a free-standing (100) film of 7 cation layers cut from rock salt (Fm-3m) MgO, 3×3 cell, bare, doped with 1 Zn for Mg per 79 Å² cell, dopants in the second cation layer; one-shot HSE06 on r2SCAN+rVV10 orbitals and geometries (remark: the same calculation in r2SCAN+rVV10 missed its lab check); segregation energy relative to the film midplane, with E_seg < 0 meaning segregation is favourable: -0.041 eV per Zn
unsupported 6-cation-layer (100) slab cleaved from ferroelectric o-Hf0.5Zr0.5O2 (Pca21), polar axis c, Hf and Zr in alternate planes, 1×2 cell, bare, doped with 1 Zn for Hf and 1 O vacancy per 51 Å² cell, dopants in the outermost cation layer at the face with the lower vacuum level before doping; PBEsol on r2SCAN+rVV10 geometries (remark: the same calculation in r2SCAN+rVV10 missed its lab check; the doped film is only metastable with the dopants in the middle; includes a rearrangement of a face with the dopants in the middle); segregation energy relative to the film midplane, with E_seg < 0 meaning segregation is favourable: -1.557 eV per Zn